Computed values

Compound & Case & Method & Remark & Result \\
\hline
bare monoclinic ZrO2(001) & Mo atom (in ClMoO2; bonded to 2 O and Cl, and to 2 O of the surface) of reacted MoO2Cl2 (split into ClMoO2 (on O and Zr) and Cl (on Zr)), coverage 0.93 per nm² & HSE06 ΔSCF on r2SCAN+rVV10 geometries & not checked against measurements; the surface is metastable, as it has a lower form; other products may be lower; less sure, as electrons probably drifted into a level that the hole pulls down; less sure for a transition metal in a compound & Mo 3d5/2 XPS chemical shift vs. Mo bonded to 2 O and 2 Cl in MoO₂Cl₂ vapor -1.10 eV \\
bare Al(111) surface & Mo atom (in C6MoO5; bonded to 6 C) of reacted Mo(CO)6 (split into C6MoO5 (on Al) and O (on Al)), adsorption density 0.91 nm⁻² & RPBE ΔSCF on r2SCAN+rVV10 geometries & not checked against measurements; other products may be lower; less sure for a transition metal in a compound & Mo 3d5/2 core-level shift vs. Mo bonded to 6 C in gaseous molybdenum hexacarbonyl (adsorbate-free surface work function added) -2.76 eV \\
bare Cu(110) surface & Mo atom (in Cl4Mo; bonded to 4 Cl, and to 5 Cu of the surface) of the adsorbed product of the step MoCl5 → MoCl4* + Cl*, adsorption density 0.93 nm⁻² & PBEsol ΔSCF on r2SCAN+rVV10 geometries & not checked against measurements; the product may have lower forms; about the mean of a spin-split line; less sure for a transition metal in a compound & Mo 3d5/2 core-level shift vs. Mo bonded to 6 C in gaseous molybdenum hexacarbonyl (adsorbate-free surface work function added) -2.18 eV \\
bare Rh(111) surface & Mo atom (in Cl3MoO; bonded to O and 3 Cl, and to 3 Rh of the surface) of the adsorbed product of the step MoOCl4 → MoOCl3* + Cl*, adsorption density 1.01 nm⁻² & PBEsol ΔSCF on r2SCAN+rVV10 geometries & not checked against measurements; the product may have lower forms; less sure for a transition metal in a compound & work-function-corrected Mo 3d5/2 binding-energy shift (φ of the adsorbate-free surface added) relative to Mo coordinated by O and 4 Cl in the free MoOCl₄ molecule -5.09 eV \\
fluorinated m-HfO₂(001) with 7.6 bridging F/nm² & Mo atom (in F5Mo; bonded to 5 F, and to O of the surface) of reacted MoF6 (split into F5Mo (on Hf and O) and F (on Hf)), adsorption density 0.95 nm⁻² & r2SCAN ΔSCF on r2SCAN+rVV10 geometries & not checked against measurements; one of several forms of this termination; the surface is metastable, as it has a lower form; other products may be lower; less sure, as electrons probably drifted into a level that the hole pulls down; less sure for a transition metal in a compound & Mo 3d5/2 core-level shift with respect to Mo bound to 6 F atoms in gaseous MoF₆ -2.68 eV; electronic relaxation part of the molybdenum 3d5/2 XPS shift, referenced to Mo attached to 6 F in MoF₆ vapour -2.17 eV \\
bare Ru(0001) surface & Mo atom (bonded to 4 N, and to Ru of the surface) of intact adsorbed Mo(NtBu)2(NMe2)2, adsorption density 0.63 nm⁻² & r2SCAN ΔSCF on r2SCAN+rVV10 geometries & not checked against measurements; partly dissociated, with a bond stretched by over 18%; less sure for a transition metal in a compound & core-level Mo 3d5/2 binding-energy shift (relative to Mo bonded to 4 N in gaseous Mo(NtBu)2(NMe2)2, after adding the adsorbate-free surface's work function) -1.32 eV; initial-state part of the Mo 3d5/2 shift (relative to Mo bonded to 4 N in gaseous Mo(NtBu)2(NMe2)2, after adding the adsorbate-free surface's work function) 1.49 eV; final-state (screening) part of the Mo 3d5/2 shift (relative to Mo bonded to 4 N in gaseous Mo(NtBu)2(NMe2)2, after adding the adsorbate-free surface's work function) -2.81 eV \\
clean InP(110) surface & Mo atom (bonded to 6 F, and to P of the surface) of intact adsorbed MoF6, adsorption density 0.68 nm⁻² & HSE06 ΔSCF on r2SCAN+rVV10 geometries & not checked against measurements; less sure, as electrons probably drifted into a level that the hole pulls down; less sure for a transition metal in a compound & Mo 3d5/2 core-level shift with respect to Mo bound to 6 F atoms in gaseous MoF₆ -6.05 eV \\
bare Co(0001) & Mo atom (in Cl2Mo; bonded to 2 Cl, and to 4 Co of the surface) of the adsorbed product of the step MoCl3* → MoCl2* + Cl* (earlier: MoCl5 dissociates at its bond to Cl, then the fragment gives Cl to the face), coverage 1.19 per nm² & RPBE ΔSCF on r2SCAN+rVV10 geometries & not checked against measurements; the product may have lower forms; about the mean of a spin-split line; less sure for a transition metal in a compound & Mo 3d5/2 core-level shift vs. Mo bonded to 6 C in gaseous molybdenum hexacarbonyl (adsorbate-free surface work function added) -1.91 eV \\